First-principles data

| crystal | space group | system | functional | remark | result | experiment |
|---|---|---|---|---|---|---|
| W2Nb3Si3C | P63/mcm, hexagonal | (11-22) surface plane | DFT (r2SCAN) | - | work function 4.39 eV | - |
| W2B2C | P63/mmc, hexagonal | rich: C | DFT (r2SCAN) | - | surface formation energy of the most favourable termination of the easiest face at the C-rich extreme 3.51 J/m^2; WF of the most easily formed facet in its most stable termination at the carbon-rich chemical potential limit 4.76 eV | - |
| GaIn3Pd3Rh | P4/nmm, tetragonal | (114) surface plane | DFT (r2SCAN) | - | γ_surf 0.88 J/m^2 | - |
| calcium ferrite-type CaAl2O4 | - | - | DFT (r2SCAN) | - | formation energy -3.31 eV atom⁻¹ | CaAl2O4 (orthorhombic): formation enthalpy -2326 kJ/mol |
| NiCr3Ru4(BO3)8 | P1 | - | DFT (r2SCAN) | - | modulus of rigidity 108 GPa; Young modulus 276 GPa | - |
| W6OBr3Cl7 | R32 | - | hybrid DFT (HSE06) | - | calculated E_gap 3.63 eV | - |
| Nb2Ni3Si | P21/m | - | DFT (r2SCAN) | - | net magnetic moment μ 0.00 Bohr magnetons per atom | - |
| Pt2BP7F24 | R3m, rhombohedral | (11-20) surface plane | r2SCAN+rVV10 | - | γ_surf 0.09 J/m^2 | - |
| L12 Pt3Ni | Pm-3m, cubic | (211) surface plane | DFT (r2SCAN) | - | work function 5.15 eV | - |
| Cu3AsS4 | I-42m, tetragonal | - | r2SCANh | - | net magnetic moment μ 0.00 Bohr magnetons per atom | - |
| Ga12La5Ba3 | R-3m, rhombohedral | - | r2SCAN+rVV10 | - | net magnetic moment μ 0.02 Bohr magnetons per atom | - |
| arsenolite (As4O6) | Fd-3m | - | G0W0 from r2SCAN (with r2SCAN's spin-orbit coupling added) | - | calculated lowest direct energy gap at the G0W0 level including spin–orbit interaction 6.67 eV; calculated offset of the smallest direct gap above the band gap in G0W0 with SOC 0.06 eV | - |
| ZrHfC2 | P4/mmm, tetragonal | - | DFT (r2SCAN) | 100% if the elements aren't told apart | Wulff area fraction of the main facet family 67 % | - |
| ScHo3Li4Te8 | P3m1, trigonal | - | r2SCAN+rVV10 | - | mean atomic volume 29.9 Å^3/atom | - |
| tungsten silicide | C2/m, monoclinic | (010) surface plane | DFT (r2SCAN) | - | work function 4.25 eV | WSi2 (I4/mmm): work function 4.7 eV (approximate mid-value of reported values) |
| CaBiO(CO3)F | Pca21 | - | DFT (r2SCAN) | - | net magnetic moment μ 0.00 Bohr magnetons per atom | - |